Computed values

Calculations on an In atom (neighbours O at 2.00, 2.12, 2.16 and 2.19 Å; nearest metal Ga at 2.83 Å; 1.94 Å from the defect) at an O vacancy (charge +1; the missing O was bonded to 3 In and 1 Ga; nearest metals Ga at 1.5 Å, In at 1.9 Å, In at 2.3 Å, In at 2.9 Å and Ga at 3.7 Å) in amorphous InGaZnO_x (In/Ga/Zn molar ratio 3/2/1) with DFT-r2SCAN (remark: a learned potential made the glass; this form is never the stable one in HSE06) yield a s-projected atomic spin population (PAW sphere) of 0.027 electrons, a p-orbital spin population in the atom's PAW sphere of 0.043 electrons and a spin-up minus spin-down d occupation in the atom's PAW sphere of 0.016 electrons.
Calculations on gaseous SiH(vinyl) (name: hydrido(vinyl)silicon) with ωB97M-V without VV10//ωB97X-D3(BJ) yield a dipole moment μ of 1.46 D.
With a collision-limit estimate on r2SCAN-D4//PBE0-D3(BJ), we obtain for the gas-phase reaction ZrMeCl3 → ZrMeCl2 + Cl (remark: not checked against measurements) a log10 of the upper-bound first-order rate constant (s⁻¹) in the high-pressure limit at 200 °C of -37.7, a log10 of the upper-bound first-order rate constant (s⁻¹) in the high-pressure limit at 300 °C of -28.1 and a log10 of the upper-bound first-order rate constant (s⁻¹) in the high-pressure limit at 400 °C of -21.3.
Calculations on the reaction [C4H9S]* + Hf(NMe2)4 → NMe2* + [C4H9S]Hf(NMe2)3 (Hf(NMe2)4 = tetrakis(dimethylamido)hafnium) at a full inhibitor layer of butanethiol (bound by BuSH → C4H9S* + H*; 5.1 per nm²), less one molecule per cell, on bare TiSi2 (C54) (001) (1.57 nm² supercell, gas pressure 10 Pa) with transition-state theory on optB88-vdW//r2SCAN+rVV10 (remark: not checked against measurements; from a constrained structure, not a true saddle; the slab has a lower form; the true top may be higher; with estimated vibrations) yield a log10 of the net rate per site in s⁻¹ at 150 °C, ignoring competing reactions of -25.9, a log10 of the net rate per site in s⁻¹ at 250 °C, ignoring competing reactions of -22.3 and a log10 of the net rate per site in s⁻¹ at 350 °C, ignoring competing reactions of -19.9.
With r2SCAN molecular dynamics, we obtain for one impact of a neutral 50 eV Ar atom on Si(100)-(2×1) with Br-saturated dimers (1 Br on each dimer Si) (incident along the normal, aimed at a point 0.1 Å from the highest atom, which is Br, on a line that passes 0.10 Å from Br 2.1 Å above the top and 0.70 Å from Si at the top, slab at 0 K, depths below the host's highest atom, negative above it) (remark: one trajectory, not a mean) a projectile depth at 0.8 fs of -5.97 Å, a projectile depth at 5 fs of -5.32 Å, a projectile depth at 9.2 fs of -4.67 Å, a projectile depth at 13.5 fs of -4.02 Å, a projectile depth at 19.5 fs of -3.32 Å and a projectile depth at 33.1 fs of -3.81 Å.
With r2SCAN+rVV10, we obtain for a C atom (in C2H6N; bonded to 3 H and N; C-N 1.48 Å) of the adsorbed product of the step SiMe3(NMe2) → SiMe3* + NMe2* on clean monoclinic HfO2(-111) slab (adsorbed at a surface density of 0.76 × 10¹⁴ per cm²) (remark: the product may have lower forms) a smallest bond length d(C–H) of 1.09 Å, a d_max(C–H) of 1.12 Å and a z coordinate relative to the highest non-hydrogen atom of the slab without adsorbate of 1.3 Å.
Calculations on a vacuum-separated ZrO2 (011) slab containing 8 cation planes and constructed from the non-centrosymmetric orthorhombic structure (space group Pca2_1) (biaxially strained by -3%, positive and negative faces capped with OH⁻ and H⁺ respectively, 1 of each per 36 Å² cell, polar axis [001]) with r2SCAN+rVV10 (remark: not checked against measurements; it may have no barrier to the lower form; sensitive to the arrangement of H; only metastable) yield a vacuum level of the positively polarized surface relative to the negatively polarized surface of 1.02 eV.
Calculations on GaN (wurtzite), Sc content 25% of all cation sites, Sc in alternate (0001) layers only (Ga36Sc12N48 periodic cell, no epitaxial constraint, relaxed lattice, free of domain walls) with DFT-PBEsol (remark: not checked against measurements) yield an e33 of 1.15 C m⁻², an e31 of -0.42 C m⁻², an e15 of -0.30 C m⁻² and a piezoelectric modulus e31,f of a laterally clamped film of -0.88 C m⁻².
With DFT-HSE06, we obtain for interstitial Co in wurtzite GaN (P63mc) (charge +1, spin 1, about C3v symmetry, nucleus: Ga with 4 N at 1.86 to 2.06 Å and 1 Co at 2.26 Å, 2.26 Å from the atom with the most spin, mean of 3 alike) (remark: the isotropic part lacks core polarization) a ⁶⁹Ga isotropic hyperfine coupling of -26.4 MHz and a dipolar hyperfine coupling T(⁶⁹Ga) (A∥ = A_iso + 2T) of 1.11 MHz.
Calculations on the second transition state in the aqueous oxidation of the Si-Si bond of Si(SiH3)(OH)2-SiH3 (a cluster model of silicon) by H2O2 (3 further explicit waters, etchant at 1 mol/L, multistep oxidation; at this point: H transfer) with ωB97M-V/SMD//B3LYP-D4 yield a Wiberg bond index of the Si–Si bond to the leaving group of 0.88, an intrinsic atomic orbital partial charge on the central silicon atom of 1.10 e and an IAO atomic charge on the departing Si atom of 0.29 e.
With harmonic transition-state theory on r2SCAN+rVV10//rev-vdW-DF2, we obtain for the reaction of adsorbed H2 with adsorbed F to give adsorbed HF and adsorbed H on the Si-terminated (112) surface of tetragonal MoSi2 (remark: the same calculation in rev-vdW-DF2 missed its lab check on barriers) a log10 of the forward rate coefficient in s⁻¹ per surface site at 200 °C, for unit coverages of the reactants of -8.5, a log10 of the forward rate coefficient in s⁻¹ per surface site at 300 °C, for unit coverages of the reactants of -5.4, a log10 of the forward rate coefficient in s⁻¹ per surface site at 400 °C, for unit coverages of the reactants of -3.3 and a log10 kb (s⁻¹ per site, unit coverages) at 300 °C of 5.6.
Calculations on the ligand transfer F* + SiCl3(CH3) → Cl* + SiFCl2(CH3), which hands Cl to a top Zn atom (originally bonded to 4 F and 1 O) on fluorinated wurtzite ZnO (10-10) surface with an F coverage of 11.9 nm⁻² (1.34 nm² supercell) with r2SCAN+rVV10 (remark: the surface is metastable, as it has a lower form) yield a new Cl–Zn bond length in the product of 2.29 Å.